First-principles data

compound  space group  method  remark  alloy formation enthalpy from the R3 parent compounds Na2YAgI6 and Na2YAgBr6 [meV per atom]
Na2YAgI2Br4  P1  HSE06  doubtful: the cell and its end members may not have kept one structure  -0.631
Na2YAgIBr5  P1, triclinic  HSE06  doubtful: the cell and its end members may not have kept one structure  -4.040